According to RPBE//r²SCAN+rVV10, an inhibitor layer of butanethiol (bound by BuSH → C4H9S* + H*) on clean (010) surface of orthorhombic NiSi (Pnma, b < a and b < c) (surface cell area 1.13 nm²) (remark: r2SCAN+rVV10 missed its lab check on layers' densities and losses; the slab has a lower form) has a reaction energy per added molecule (from 0 to 0.9 per nm²) of -1.03 eV, a reaction energy per added molecule (from 0.9 to 1.8 per nm²) of -0.98 eV, a reaction energy per added molecule (from 1.8 to 2.7 per nm²) of 0.09 eV, a reaction energy per added molecule (from 2.7 to 3.5 per nm²) of -0.12 eV, a reaction energy per added molecule (from 3.5 to 4.4 per nm²) of 0.19 eV and a reaction energy per added molecule (from 4.4 to 5.3 per nm²) of 1.37 eV.
According to r²SCAN+rVV10, an inhibitor layer of acetic acid (bound by AcOH → C2H3O* + O* + ½ H2) on clean Mo(110) (surface cell area 1.54 nm²) (remark: this method missed its lab check on layers' densities and losses; the first product reacted further) has a reaction energy per added molecule (from 3.9 to 4.6 per nm²) of -1.95 eV.